Calculated properties

formula & space group & system & functional & remark & result \\
\hline
AlMe3 adsorbed on amorphous Ta2O5 with 4.7 OH per nm² & - & coverage 0.79 per nm², intact & ωB97M-V//r2SCAN+rVV10 & not checked against measurements; one small patch, and a learned potential made the glass; the surface is metastable, as it has a lower form & E(adsorbate/surface) − E(surface) − ½E(Al2Me6) -1.26 eV \\
a-InGaZnO (In:Ga:Zn = 5:1:3) & - & O atom (neighbours Zn at 1.89 Å (which has 3 O), In at 2.18 Å (5 O), In at 2.27 Å (5 O), In at 2.27 Å (5 O); 2.61 Å from the defect) at an O vacancy (charge +2; the missing O was bonded to 2 In and 2 Zn; nearest metals Zn at 2.3 Å, In at 2.6 Å, Zn at 2.8 Å, In at 2.8 Å and Ga at 3.1 Å), 1 eV broadening, energy scale calibrated to ZnO's measured peak & r2SCAN with half a core hole & such values missed their lab check; a learned potential made the glass; includes a lasting rearrangement of the glass & E$_{onset}$ (O K-edge, σ = 0.25 Mb) 531.77 eV; intensity-weighted mean energy of the O K-edge absorption (528–548 eV) 538.22 eV; X-ray absorption peak energy E$_p$ (O K edge, 1st of 3 peaks) 534.3 eV; E$_{peak}$ (O K-edge XAS, 2nd of 3 peaks) 535.9 eV; photon energy at the 3rd of 3 O K-edge absorption maxima 539.6 eV \\
reaction Al(dmap)Cl* → AlCl* + dmap* on Al/Ni-terminated NiAl(110) & - & dmap: 1-dimethylamino-2-propoxide & harmonic transition-state theory on optB88-vdW//rev-vdW-DF2 & the same calculation in rev-vdW-DF2 missed its lab check on barriers; DFT didn't follow the whole path & log10 of the forward rate constant in s⁻¹ at 200 °C 0.6; log10 of the forward rate constant in s⁻¹ at 300 °C 2.8; log10 of the forward rate constant in s⁻¹ at 400 °C 4.3; log10 k$_b$ (s⁻¹ per site, unit coverages) at 300 °C 11.4 \\
diamond cubic Si & Fd-3m & Au on Si's site next to C on Si's site, net spin 1 μB at charge 0 and 2 μB at charge -1 & DD-r2SCAN & the spin is unsure; such values missed their lab check & vertical emission energy for radiative electron capture at charge state 0 0.46 eV; optical ionization energy (vertical) for electron detrapping from charge -1 0.68 eV; E$_{em}$ for hole capture at q = -1 (vertical, if radiative) 0.47 eV; vertical photoionisation energy for hole release from charge state 0 0.68 eV \\
bare (0001) surface of β-Si$_3$N$_4$ & - & etch step CH3F(g) → CH3 (on 1 N) + F (on 1 Si) (CH3F breaking its C-F bond), 1.50 nm² cell & transition-state theory on HSE06-D3(BJ)//r2SCAN+rVV10 & not checked against measurements; a lower path may exist; the surface is metastable, as it has a lower form & log base 10 of the number of barrier crossings per second per open site from the gas at 250 °C and 1 Torr 4.3; log base 10 of the number of barrier crossings per second per open site from the gas at 600 °C and 1 Torr 3.6; log10 of the elementary-step rate constant in s⁻¹ from the adsorbed state at T = 25 °C -0.6; log10 of the elementary-step rate constant in s⁻¹ from the adsorbed state at T = 250 °C 5.0; log10 of the elementary-step rate constant in s⁻¹ from the adsorbed state at T = 600 °C 8.1 \\
bare RuAl(110) & - & Mo atom (bonded to 2 O and 2 Cl, and to 2 Ru and Al of the surface) of intact adsorbed MoO2Cl2, coverage 1.00 per nm² & r2SCAN+rVV10 & partly dissociated, with a bond stretched by over 18%; at best metastable, as a reacted form is lower & r(Mo_ads–Al_surf) 2.94 Å; height above the topmost non-hydrogen atom of the adsorbate-free surface 2.2 Å \\
gas-phase dissociative electron attachment e⁻ + ScCp3 → ScCp2 + Cp⁻ & - & - & ωB97M-V//ωB97X-D3(BJ) & not checked against measurements & thermochemical threshold at 0 K 1.21 eV \\
non-crystalline SiO$_2$ with 4.1 F atoms per square nanometre & - & ligand transfer F* + BCl3 → Cl* + BFCl2, which hands Cl to a top Si atom (originally bonded to 3 O and 1 F), 1.45 nm² cell & r2SCAN+rVV10 & this method missed its lab check on barriers; one patch of a glass that a learned potential made & activation energy from the adsorbed state 1.59 eV; transition-state energy vs. reactants at infinite separation 1.12 eV; energy barrier of the back reaction from the adsorbed products 1.36 eV; effective barrier including desorption, defined as the largest rise from any state to a later state 1.59 eV \\
Ru & P6$_3$/mmc & extrinsic (extra-plane) stacking fault on (0001) & RPBE on r2SCAN geometries & not checked against measurements & fault energy per unit area 904 mJ/m² \\
the reaction N2H4* + I* → NH2NH* + HI* on Mo(110) & - & - & harmonic transition-state theory on rev-vdW-DF2 & this method missed its lab check on barriers & 200 °C forward rate constant per site at unit coverages, log10(k/s⁻¹) -6.2; 300 °C forward rate constant per site at unit coverages, log10(k/s⁻¹) -2.7; 400 °C forward rate constant per site at unit coverages, log10(k/s⁻¹) -0.3; log10 k$_b$ (s⁻¹ per site, unit coverages) at 300 °C 6.4 \\
gaseous Si2Br6 & - & name: hexabromodisilane & binary-encounter-Bethe (BEB) theory on Hartree-Fock orbitals with an ωB97M-V threshold & not checked against measurements & peak electron-impact TICS 27.4 Å²; electron energy at the ionization cross section maximum 64 eV \\
Si-N cleavage in SiH(NH$_2$)$_2$-NHSiH$_3$ (cluster model of H-rich nitride or polysilazane, etchant: OH⁻, solvent: water) & - & 3 further explicit waters, etchant at 1 mol/L, an alternative to the lowest path found, associative path & ωB97M-V/SMD//B3LYP-D4 & this method missed its lab check; ωB97M-V's Si-N barriers are far below those from measured etch rates & overall free-energy barrier ΔG‡ (25 °C, largest climb from the reactants or any earlier minimum) 57.5 kJ/mol \\
Ti$_2$GeC MAX phase & - & r2SCAN structure & DFT-PBEsol & - & specific Sharvin conductance, (0001) plane 0.487 ×10¹⁵ S/m²; specific Sharvin conductance, (10$\bar{1}$0) plane 0.589 ×10¹⁵ S/m²; specific Sharvin conductance, (11$\bar{2}$0) plane 0.593 ×10¹⁵ S/m²; specific Sharvin conductance, (10$\bar{1}$1) plane 0.601 ×10¹⁵ S/m² \\
the reaction CHOH* → HCO* + H* on Ru/Si-terminated CsCl-type RuSi(110) & - & - & r2SCAN+rVV10//rev-vdW-DF2 & the same calculation in rev-vdW-DF2 missed its lab check & activation energy from the adsorbed reactant 0.67 eV \\
Rh2Si & Pnma & (111) surface, outer planes as cut: Rh/Rh/Rh/Rh at depths of 0.0/0.1/0.3/0.5 Å, axes: 5.5 × 3.9 × 7.4 Å & optB88-vdW//rev-vdW-DF2 & not checked against measurements & surface energy σ (at mid-range chemical potentials) 2.3 J/m2 \\
clean tungsten (110) surface & - & reaction OMe* + H* → MeOH (ligand's removal by adsorbed hydrogen; following MeOH → OMe* + H*), 1.13 nm² cell & transition-state theory on rev-vdW-DF2//r2SCAN+rVV10 & not checked against measurements; the products lie above the transition state & common logarithm of the reaction rate constant over the barrier (s⁻¹) at T = 100 °C -10.2; common logarithm of the reaction rate constant over the barrier (s⁻¹) at T = 200 °C -5.2; common logarithm of the reaction rate constant over the barrier (s⁻¹) at T = 300 °C -1.9; common logarithm of the reaction rate constant over the barrier (s⁻¹) at T = 400 °C 0.4 \\